amorphous oxide of Ga and Zn in the atomic ratio 5:1, Ga atom (neighbours O at 1.88, 1.89, 1.93 and 1.98 Å; H at 1.68 Å; nearest metal Ga at 2.78 Å; 1.68 Å from the defect) at interstitial H (charge -1; as H on metal; nearest metals Ga at 1.7 Å, Ga at 1.8 Å, Ga at 2.8 Å, Ga at 3.0 Å and Ga at 3.6 Å) | DFT-r2SCAN (remark: such values missed their lab check; a learned potential made the glass; usually not the lowest form at this charge; includes a lasting rearrangement of the glass) | ⁷¹Ga QCC (C_Q): 23.8 MHz | asymmetry parameter η of the electric field gradient tensor: 0.10
amorphous oxide of Ga and Zn in the atomic ratio 1:2, Ga atom (bonded to 4 O at 1.81 to 1.86 Å), quenched, defect-free, sample ID 3 | DFT-r2SCAN (remark: such values missed their lab check; a learned potential made the glass) | ⁷¹Ga QCC (C_Q): -13.4 MHz | asymmetry parameter η of the electric field gradient tensor: 0.87
amorphous phase of In-Ga-Zn-O with 3:2:1 cation stoichiometry, Ga atom (bonded to 5 O at 1.82 to 2.07 Å), quenched, defect-free, sample ID 8 | HSE06 on r²SCAN geometries (remark: such values missed their lab check; a learned potential made the glass) | ⁷¹Ga QCC (C_Q): -18.0 MHz
amorphous oxide of In and Ga in the atomic ratio 2:1, Ga atom (bonded to 5 O at 1.87 to 2.13 Å), quenched, defect-free, sample ID 6 | HSE06 on r²SCAN geometries (remark: such values missed their lab check; a learned potential made the glass; the sign means little, as η is near 1) | ⁷¹Ga QCC (C_Q): -18.9 MHz
amorphous oxide of In and Ga in the atomic ratio 1:5, Ga atom (bonded to 5 O; 3.46 Å from the defect) at an O vacancy holding one H (charge -1; as H on metal; the missing O was bonded to 1 In and 2 Ga; nearest metals Ga at 1.6 Å, Ga at 2.0 Å, In at 2.2 Å, Ga at 3.3 Å and Ga at 3.3 Å) | DFT-r2SCAN (remark: such values missed their lab check; a learned potential made the glass; metals trap two of the electrons, and in HSE06 such forms are almost never as stable as charge +1) | ⁷¹Ga QCC (C_Q): -12.7 MHz | asymmetry parameter η of the electric field gradient tensor: 0.48
a-Ga2O3, Ga atom (bonded to 5 O at 1.85 to 2.07 Å), quenched, defect-free, sample ID 6 | HSE06 on r²SCAN geometries (remark: such values missed their lab check; a learned potential made the glass) | ⁷¹Ga QCC (C_Q): -20.6 MHz
amorphous phase of In-Ga-Zn-O with 2:3:1 cation stoichiometry, Ga atom (bonded to 6 O; to 5 O without the defect; 2.54 Å from the defect) at interstitial H (charge +1; as a hydroxyl; nearest metals Ga at 2.5 Å, Zn at 2.6 Å, Zn at 2.8 Å, In at 2.9 Å and In at 2.9 Å) | DFT-r2SCAN (remark: such values missed their lab check; a learned potential made the glass) | ⁷¹Ga QCC (C_Q): -23.3 MHz | asymmetry parameter η of the electric field gradient tensor: 0.65
amorphous Ga-Zn oxide (Ga:Zn = 2:1), Ga atom (bonded to 4 O; 2.91 Å from the defect) at interstitial H (charge -1; as a hydroxyl; nearest metals Ga at 2.3 Å, Zn at 2.5 Å, Ga at 2.7 Å, Zn at 2.8 Å and Ga at 2.9 Å) | LAK on r²SCAN geometries (remark: such values missed their lab check; a learned potential made the glass; metals trap two of the electrons) | ⁷¹Ga QCC (C_Q): -10.5 MHz
amorphous In-Ga-Zn oxide (In:Ga:Zn = 1:4:1), Ga atom (bonded to 4 O; 2.69 Å from the defect) at an O vacancy holding one H (charge -1; as H on metal; the missing O was bonded to 2 Ga and 1 Zn; nearest metals Ga at 1.5 Å, Ga at 1.5 Å, Zn at 2.1 Å, Zn at 3.5 Å and Zn at 3.6 Å) | DFT-r2SCAN (remark: such values missed their lab check; a learned potential made the glass; metals trap two of the electrons, and in HSE06 such forms are almost never as stable as charge +1) | ⁷¹Ga QCC (C_Q): 21.6 MHz | asymmetry parameter η of the electric field gradient tensor: 0.56
amorphous oxide of In and Ga in the atomic ratio 1:2, Ga atom (bonded to 5 O at 1.84 to 2.15 Å), quenched, defect-free, sample ID 6 | DFT-r2SCAN (remark: such values missed their lab check; a learned potential made the glass) | ⁷¹Ga QCC (C_Q): -30.6 MHz | asymmetry parameter η of the electric field gradient tensor: 0.33
amorphous phase of In-Ga-Zn-O with 2:1:3 cation stoichiometry, Ga atom (with a share of the trapped electrons; neighbours O at 1.87, 1.90 and 1.93 Å; nearest metal Zn at 2.69 Å; 1.65 Å from the defect) at an O vacancy (charge 0; the missing O was bonded to 1 In, 1 Ga and 1 Zn; nearest metals Ga at 1.7 Å, Zn at 1.7 Å, In at 2.2 Å, In at 3.0 Å and Zn at 3.3 Å) | LAK on r²SCAN geometries (remark: such values missed their lab check; a learned potential made the glass) | ⁷¹Ga QCC (C_Q): -17.7 MHz | asymmetry parameter η of the electric field gradient tensor: 0.79
amorphous oxide of Ga and Zn in the atomic ratio 1:1, Ga atom (bonded to 4 O at 1.81 to 1.90 Å) (the 3rd highest in coupling of 3 such), quenched, defect-free, sample ID 3 | DFT-r2SCAN (remark: such values missed their lab check; a learned potential made the glass) | ⁷¹Ga QCC (C_Q): 15.2 MHz | asymmetry parameter η of the electric field gradient tensor: 0.41